Relaxed structures from a DFT study of interstitial Ge at the 90° Shockley partial in Si (Fd-3m)

They can include metastable forms and reference structures, such as a clean host or a free molecule. Learned potentials proposed many of the starting structures, and made any amorphous part.

The host after the guest has left (Si576), relaxed in r2SCAN with forces of up to 0.17 eV/Å left:
576
Lattice="18.8433 -18.9121 -0.0004 21.0148 18.9121 -0.0003 0 0 15.3992" pbc="T T T"
Si 16.453 -12.992 0.032
Si 23.081 -12.994 0.044
Si 18.668 -12.205 0.032
Si 25.252 -12.161 0.042
Si 11.922 -9.862 0.02
Si 25.216 -9.829 -0.001
Si 7.473 -6.667 0.042
Si 9.702 -5.794 0.04
Si 30.719 3.3 0.021
Si 30.716 5.747 0.026
Si 32.941 6.647 0.026
Si 28.492 9.843 0.022
Si 15.147 12.203 0.001
Si 21.753 12.207 0.023
Si 17.333 13.004 0.015
Si 23.969 12.993 0.035
Si 17.237 15.356 0.043
Si 21.009 -16.154 0.087
Si 16.553 -15.352 0.064
Si 9.694 -3.376 0.063
Si 5.069 -2.752 0.096
Si 37.923 -0.393 0.128
Si 35.644 0.405 0.121
Si 35.349 2.764 0.053
Si 8.647 2.899 0.128
Si 4.341 3.566 0.095
Si 23.874 15.353 0.073
Si 19.415 16.163 0.063
Si 4.748 -0.395 0.247
Si 2.495 0.402 0.169
Si 9.093 0.621 0.528
Si 30.83 -0.148 1.316
Si 11.36 0.632 1.427
Si 15.736 -0.395 1.705
Si 13.143 -3.475 1.826
Si 15.442 -2.742 1.829
Si 28.644 -0.566 1.75
Si 22.367 -0.388 1.811
Si 17.996 0.395 1.781
Si 24.613 0.406 1.792
Si 18.279 2.745 1.828
Si 11.774 2.915 1.788
Si 20.516 3.548 1.845
Si 27.248 3.481 1.847
Si 13.987 3.604 1.81
Si 15.288 -9.842 1.923
Si 21.939 -9.847 1.924
Si 28.516 -9.791 1.88
Si 17.519 -9.058 1.917
Si 10.809 -9.034 1.947
Si 24.134 -9.042 1.92
Si 30.73 -6.783 1.887
Si 17.549 -6.694 1.882
Si 24.144 -6.699 1.89
Si 13.079 -5.857 1.877
Si 19.78 -5.904 1.882
Si 26.35 -5.935 1.876
Si 32.89 -5.92 1.926
Si 26.395 -3.598 1.853
Si 19.883 -3.544 1.851
Si 28.613 -2.917 1.856
Si 22.115 -2.74 1.854
Si 24.947 2.748 1.853
Si 14.047 5.944 1.85
Si 20.626 5.907 1.874
Si 27.328 5.857 1.889
Si 29.593 6.605 1.941
Si 16.254 6.71 1.863
Si 22.86 6.695 1.885
Si 9.684 6.804 1.869
Si 29.608 9.016 1.945
Si 16.273 9.056 1.89
Si 22.895 9.058 1.914
Si 11.902 9.814 1.881
Si 25.128 9.837 1.922
Si 18.472 9.855 1.907
Si 18.436 12.21 1.936
Si 20.636 13 1.949
Si 17.694 -16.144 1.995
Si 19.892 -15.351 2.002
Si 13.084 -13.016 1.96
Si 19.784 -12.996 1.963
Si 15.315 -12.213 1.953
Si 21.981 -12.201 1.962
Si 10.823 -6.628 1.953
Si 6.317 -5.893 1.971
Si 32.823 -3.563 1.967
Si 6.246 -3.519 2.008
Si 34.988 -2.766 1.984
Si 8.466 -2.651 2.023
Si 39.014 0.407 2.046
Si 31.937 2.69 2.042
Si 5.441 2.768 2.03
Si 34.185 3.525 1.98
Si 7.568 3.663 2.041
Si 7.507 5.995 1.973
Si 25.106 12.21 1.954
Si 20.535 15.357 1.982
Si 22.733 16.147 2
Si 1.411 -0.404 2.073
Si 34.646 -0.425 2.099
Si 5.814 0.421 2.196
Si 8.092 -0.312 2.385
Si 32.476 0.444 2.679
Si 12.373 -0.303 3.424
Si 14.665 0.408 3.604
Si 12.022 -2.646 3.742
Si 19.069 -0.4 3.719
Si 25.594 -0.396 3.75
Si 21.321 0.407 3.749
Si 27.814 0.365 3.705
Si 14.993 2.753 3.727
Si 10.772 3.763 3.739
Si 18.633 -9.844 3.847
Si 25.221 -9.822 3.849
Si 14.162 -9.052 3.844
Si 20.846 -9.051 3.845
Si 27.417 -9.044 3.808
Si 14.191 -6.67 3.808
Si 20.871 -6.694 3.812
Si 27.415 -6.724 3.802
Si 29.633 -6.041 3.801
Si 16.445 -5.903 3.802
Si 23.082 -5.892 3.813
Si 29.633 -3.734 3.798
Si 16.543 -3.54 3.763
Si 23.175 -3.538 3.786
Si 18.803 -2.752 3.773
Si 25.393 -2.752 3.781
Si 28.338 2.682 3.792
Si 21.596 2.758 3.773
Si 17.215 3.543 3.755
Si 23.857 3.547 3.785
Si 17.318 5.902 3.787
Si 23.963 5.909 3.81
Si 10.777 6.069 3.782
Si 19.535 6.698 3.802
Si 26.217 6.677 3.818
Si 12.994 6.75 3.783
Si 12.995 9.072 3.808
Si 19.567 9.057 3.829
Si 26.251 9.054 3.847
Si 21.783 9.846 3.842
Si 15.19 9.85 3.813
Si 15.157 12.188 3.836
Si 21.01 -16.153 3.933
Si 16.557 -15.35 3.914
Si 16.456 -12.99 3.883
Si 23.083 -12.991 3.893
Si 18.67 -12.203 3.882
Si 25.254 -12.155 3.891
Si 11.923 -9.855 3.872
Si 7.474 -6.663 3.889
Si 9.703 -5.792 3.889
Si 9.695 -3.375 3.912
Si 31.76 -2.851 3.942
Si 5.068 -2.752 3.943
Si 35.359 2.757 3.917
Si 30.691 3.381 3.929
Si 4.342 3.568 3.943
Si 30.7 5.796 3.893
Si 32.94 6.656 3.885
Si 28.492 9.849 3.87
Si 21.751 12.207 3.871
Si 17.338 13.001 3.866
Si 23.969 12.99 3.884
Si 17.246 15.352 3.907
Si 23.872 15.351 3.92
Si 19.424 16.158 3.912
Si 37.969 -0.395 3.982
Si 2.487 0.401 4.006
Si 35.717 0.4 4.008
Si 8.647 2.9 3.978
Si 4.743 -0.395 4.089
Si 9.095 0.621 4.376
Si 31.292 -0.6 4.464
Si 11.359 0.632 5.276
Si 29.024 -0.583 5.42
Si 15.74 -0.394 5.558
Si 18.003 0.396 5.637
Si 11.774 2.914 5.638
Si 28.515 -9.788 5.731
Si 30.723 -6.757 5.742
Si 17.553 -6.691 5.733
Si 24.158 -6.688 5.74
Si 13.08 -5.854 5.728
Si 19.785 -5.899 5.734
Si 26.364 -5.916 5.725
Si 26.422 -3.578 5.708
Si 13.144 -3.472 5.676
Si 19.89 -3.54 5.704
Si 28.636 -2.878 5.704
Si 15.442 -2.74 5.68
Si 22.124 -2.735 5.713
Si 22.378 -0.383 5.691
Si 24.625 0.413 5.708
Si 18.279 2.745 5.678
Si 24.951 2.757 5.714
Si 20.516 3.547 5.702
Si 27.247 3.512 5.722
Si 13.987 3.601 5.66
Si 14.049 5.941 5.7
Si 20.626 5.906 5.726
Si 27.324 5.881 5.748
Si 16.253 6.715 5.713
Si 22.861 6.695 5.741
Si 9.684 6.807 5.719
Si 16.272 9.063 5.741
Si 11.894 9.833 5.732
Si 17.704 -16.142 5.844
Si 19.899 -15.347 5.85
Si 13.095 -13.015 5.81
Si 19.789 -12.992 5.812
Si 15.321 -12.207 5.802
Si 21.986 -12.195 5.812
Si 15.292 -9.837 5.772
Si 21.945 -9.841 5.774
Si 17.523 -9.053 5.767
Si 10.811 -9.026 5.799
Si 24.14 -9.032 5.77
Si 10.824 -6.621 5.803
Si 32.918 -5.99 5.777
Si 6.318 -5.892 5.819
Si 32.875 -3.668 5.817
Si 34.998 -2.764 5.838
Si 34.184 3.527 5.833
Si 7.507 5.997 5.822
Si 29.585 6.64 5.806
Si 29.605 9.039 5.801
Si 22.895 9.058 5.766
Si 25.128 9.839 5.779
Si 18.474 9.854 5.757
Si 18.438 12.207 5.788
Si 25.107 12.211 5.807
Si 20.638 12.999 5.8
Si 20.537 15.355 5.835
Si 6.247 -3.519 5.855
Si 8.466 -2.651 5.871
Si 1.431 -0.402 5.925
Si 39.044 0.411 5.901
Si 31.961 2.665 5.862
Si 5.441 2.769 5.878
Si 7.567 3.665 5.889
Si 22.736 16.147 5.851
Si 34.665 -0.412 5.956
Si 5.814 0.421 6.038
Si 8.091 -0.312 6.231
Si 32.412 0.34 6.202
Si 12.368 -0.303 7.273
Si 28.13 0.318 7.476
Si 14.659 0.408 7.452
Si 16.544 -3.537 7.613
Si 23.205 -3.521 7.636
Si 18.804 -2.749 7.623
Si 25.429 -2.723 7.628
Si 12.02 -2.646 7.592
Si 19.075 -0.398 7.579
Si 25.805 -0.385 7.57
Si 21.332 0.406 7.62
Si 28.397 2.674 7.612
Si 14.991 2.753 7.577
Si 21.601 2.758 7.629
Si 17.213 3.542 7.602
Si 23.863 3.542 7.648
Si 10.77 3.762 7.588
Si 17.319 5.899 7.633
Si 10.776 6.068 7.63
Si 12.993 6.749 7.628
Si 16.463 -12.985 7.731
Si 23.086 -12.987 7.742
Si 18.677 -12.197 7.731
Si 25.257 -12.15 7.741
Si 11.93 -9.847 7.72
Si 18.64 -9.837 7.696
Si 25.226 -9.815 7.699
Si 14.167 -9.046 7.693
Si 20.853 -9.043 7.694
Si 27.42 -9.033 7.658
Si 7.471 -6.656 7.743
Si 14.194 -6.666 7.657
Si 20.884 -6.684 7.662
Si 27.422 -6.71 7.654
Si 29.629 -5.995 7.661
Si 16.447 -5.9 7.652
Si 23.098 -5.877 7.661
Si 9.702 -5.789 7.74
Si 29.644 -3.674 7.666
Si 31.818 -2.912 7.747
Si 30.726 3.399 7.746
Si 30.72 5.806 7.728
Si 23.964 5.905 7.668
Si 19.534 6.698 7.651
Si 26.219 6.668 7.684
Si 32.952 6.668 7.731
Si 12.995 9.071 7.65
Si 19.569 9.055 7.678
Si 26.252 9.051 7.707
Si 15.193 9.843 7.676
Si 21.784 9.847 7.692
Si 28.488 9.858 7.726
Si 15.164 12.178 7.71
Si 21.755 12.206 7.72
Si 17.342 12.998 7.718
Si 23.971 12.992 7.735
Si 21.016 -16.15 7.783
Si 16.568 -15.344 7.761
Si 9.692 -3.373 7.762
Si 5.072 -2.753 7.793
Si 37.991 -0.393 7.828
Si 35.375 2.759 7.761
Si 8.645 2.899 7.827
Si 4.346 3.572 7.792
Si 17.249 15.349 7.759
Si 23.877 15.352 7.769
Si 19.427 16.158 7.766
Si 4.756 -0.394 7.938
Si 2.509 0.405 7.854
Si 35.748 0.406 7.85
Si 31.422 -0.637 8.058
Si 9.088 0.62 8.227
Si 11.354 0.631 9.127
Si 29.377 -0.441 9.319
Si 15.73 -0.393 9.405
Si 13.142 -3.473 9.526
Si 19.898 -3.537 9.549
Si 15.44 -2.74 9.529
Si 22.463 -0.386 9.527
Si 17.987 0.4 9.48
Si 18.275 2.749 9.529
Si 11.771 2.913 9.488
Si 13.984 3.602 9.509
Si 20.512 3.552 9.55
Si 14.047 5.941 9.548
Si 15.326 -12.204 9.65
Si 15.296 -9.834 9.621
Si 21.952 -9.833 9.623
Si 28.516 -9.79 9.577
Si 17.526 -9.05 9.616
Si 10.811 -9.027 9.647
Si 24.148 -9.019 9.619
Si 30.727 -6.768 9.576
Si 17.557 -6.688 9.581
Si 24.175 -6.67 9.589
Si 32.911 -5.971 9.641
Si 13.079 -5.854 9.577
Si 19.79 -5.896 9.581
Si 26.38 -5.877 9.573
Si 26.467 -3.524 9.559
Si 22.136 -2.73 9.557
Si 28.668 -2.735 9.576
Si 24.771 0.374 9.554
Si 24.978 2.729 9.559
Si 27.281 3.438 9.562
Si 27.345 5.839 9.601
Si 20.623 5.91 9.576
Si 29.594 6.629 9.644
Si 16.256 6.701 9.562
Si 22.857 6.699 9.591
Si 9.683 6.805 9.567
Si 16.281 9.042 9.589
Si 29.606 9.033 9.648
Si 22.893 9.061 9.617
Si 11.896 9.824 9.573
Si 18.477 9.849 9.606
Si 25.126 9.842 9.632
Si 18.446 12.201 9.634
Si 20.644 12.997 9.649
Si 17.711 -16.138 9.692
Si 19.905 -15.343 9.7
Si 13.102 -13.013 9.655
Si 19.794 -12.987 9.661
Si 21.99 -12.189 9.661
Si 10.823 -6.623 9.653
Si 6.316 -5.891 9.675
Si 32.849 -3.639 9.689
Si 6.245 -3.518 9.71
Si 34.992 -2.763 9.687
Si 8.465 -2.651 9.723
Si 39.078 0.418 9.736
Si 31.978 2.656 9.662
Si 5.439 2.768 9.729
Si 34.194 3.529 9.671
Si 7.566 3.663 9.74
Si 7.506 5.996 9.671
Si 25.105 12.214 9.66
Si 20.548 15.352 9.681
Si 22.744 16.148 9.699
Si 1.451 -0.4 9.768
Si 34.717 -0.406 9.796
Si 32.461 0.326 9.845
Si 5.809 0.42 9.896
Si 8.087 -0.312 10.086
Si 12.366 -0.303 11.123
Si 14.656 0.408 11.303
Si 12.019 -2.647 11.442
Si 19.073 -0.399 11.404
Si 21.331 0.406 11.422
Si 28.428 2.585 11.438
Si 14.989 2.753 11.427
Si 10.77 3.761 11.438
Si 18.638 -9.839 11.545
Si 25.221 -9.82 11.547
Si 14.167 -9.049 11.541
Si 20.851 -9.047 11.543
Si 27.415 -9.04 11.503
Si 14.193 -6.668 11.506
Si 20.879 -6.69 11.509
Si 27.413 -6.719 11.495
Si 29.627 -6.033 11.491
Si 16.447 -5.901 11.5
Si 23.092 -5.887 11.509
Si 29.62 -3.726 11.472
Si 16.544 -3.538 11.459
Si 23.198 -3.534 11.48
Si 18.805 -2.75 11.466
Si 25.414 -2.714 11.472
Si 25.891 -0.403 11.468
Si 21.604 2.757 11.468
Si 17.211 3.544 11.456
Si 23.869 3.538 11.478
Si 17.316 5.901 11.49
Si 23.965 5.901 11.508
Si 10.775 6.067 11.479
Si 12.992 6.749 11.478
Si 19.532 6.7 11.503
Si 26.223 6.657 11.518
Si 26.253 9.043 11.549
Si 12.993 9.071 11.498
Si 19.566 9.057 11.532
Si 15.199 9.821 11.517
Si 21.782 9.849 11.545
Si 15.177 12.147 11.537
Si 21.011 -16.152 11.636
Si 16.571 -15.341 11.609
Si 16.465 -12.983 11.579
Si 23.083 -12.99 11.593
Si 18.678 -12.198 11.58
Si 25.254 -12.154 11.59
Si 11.928 -9.851 11.568
Si 7.473 -6.665 11.595
Si 9.701 -5.793 11.59
Si 9.692 -3.376 11.613
Si 5.069 -2.751 11.647
Si 31.725 -2.802 11.576
Si 31.096 -0.491 11.586
Si 35.381 2.765 11.603
Si 30.736 3.367 11.565
Si 4.343 3.569 11.644
Si 30.719 5.792 11.565
Si 32.953 6.662 11.574
Si 28.492 9.845 11.577
Si 21.753 12.208 11.575
Si 17.348 12.99 11.561
Si 23.968 12.995 11.588
Si 17.262 15.34 11.589
Si 23.874 15.355 11.624
Si 19.437 16.155 11.608
Si 38.038 -0.392 11.659
Si 2.49 0.402 11.719
Si 35.825 0.422 11.66
Si 8.645 2.899 11.678
Si 4.745 -0.394 11.797
Si 9.09 0.62 12.078
Si 11.356 0.632 12.978
Si 15.736 -0.395 13.251
Si 17.997 0.395 13.321
Si 24.638 0.379 13.288
Si 32.524 0.363 13.286
Si 11.772 2.914 13.338
Si 28.513 -9.79 13.425
Si 30.719 -6.768 13.424
Si 17.553 -6.691 13.43
Si 24.149 -6.702 13.438
Si 32.913 -5.995 13.444
Si 13.079 -5.858 13.427
Si 19.784 -5.901 13.429
Si 26.35 -5.934 13.423
Si 32.864 -3.669 13.434
Si 26.388 -3.601 13.392
Si 13.142 -3.476 13.375
Si 19.888 -3.543 13.397
Si 28.594 -2.935 13.4
Si 15.441 -2.741 13.377
Si 22.122 -2.74 13.395
Si 29.213 -0.685 13.356
Si 22.379 -0.391 13.351
Si 18.278 2.745 13.376
Si 24.962 2.723 13.396
Si 27.279 3.415 13.361
Si 20.515 3.548 13.393
Si 13.985 3.602 13.36
Si 27.34 5.82 13.424
Si 14.047 5.942 13.399
Si 20.625 5.907 13.424
Si 16.252 6.71 13.42
Si 22.86 6.694 13.435
Si 9.682 6.805 13.416
Si 11.894 9.824 13.423
Si 17.698 -16.143 13.546
Si 13.099 -13.009 13.503
Si 19.786 -12.995 13.513
Si 15.324 -12.205 13.499
Si 21.982 -12.201 13.512
Si 15.294 -9.836 13.471
Si 21.94 -9.848 13.473
Si 17.524 -9.053 13.466
Si 10.809 -9.037 13.497
Si 24.134 -9.043 13.469
Si 10.822 -6.629 13.503
Si 6.317 -5.893 13.523
Si 34.996 -2.776 13.504
Si 34.726 -0.421 13.526
Si 31.98 2.661 13.491
Si 34.192 3.538 13.515
Si 7.505 5.995 13.521
Si 29.595 6.595 13.492
Si 29.608 9.011 13.5
Si 16.273 9.056 13.451
Si 22.894 9.057 13.465
Si 25.128 9.838 13.476
Si 18.473 9.853 13.46
Si 18.439 12.206 13.489
Si 25.106 12.211 13.507
Si 20.637 13.001 13.503
Si 20.537 15.357 13.537
Si 19.895 -15.35 13.553
Si 6.246 -3.519 13.559
Si 8.465 -2.652 13.573
Si 1.424 -0.401 13.64
Si 39.034 0.41 13.616
Si 5.44 2.768 13.58
Si 7.567 3.663 13.59
Si 22.735 16.149 13.555
Si 5.811 0.421 13.747
Si 8.089 -0.313 13.936
Si 31.154 -0.837 14.639
Si 12.371 -0.304 14.973
Si 27.902 0.298 15.102
Si 25.641 -0.403 15.236
Si 14.664 0.408 15.151
Si 27.403 -6.738 15.349
Si 16.443 -5.905 15.35
Si 29.604 -3.768 15.331
Si 16.541 -3.542 15.31
Si 23.174 -3.54 15.331
Si 18.801 -2.753 15.317
Si 25.39 -2.753 15.319
Si 12.021 -2.647 15.292
Si 19.061 -0.401 15.259
Si 21.311 0.406 15.278
Si 28.356 2.627 15.317
Si 14.991 2.753 15.277
Si 21.599 2.756 15.317
Si 17.214 3.54 15.303
Si 23.863 3.539 15.32
Si 10.771 3.764 15.288
Si 17.319 5.896 15.337
Si 10.776 6.07 15.329
Si 12.994 6.75 15.328
Si 12.993 9.073 15.348
Si 18.631 -9.845 15.396
Si 14.161 -9.056 15.392
Si 20.845 -9.053 15.393
Si 27.412 -9.055 15.357
Si 14.189 -6.673 15.357
Si 20.87 -6.696 15.36
Si 29.622 -6.07 15.364
Si 23.082 -5.894 15.358
Si 31.769 -2.977 15.356
Si 23.965 5.9 15.355
Si 19.534 6.697 15.351
Si 26.224 6.652 15.357
Si 26.254 9.039 15.392
Si 19.567 9.056 15.381
Si 21.783 9.847 15.392
Si 15.185 9.86 15.375
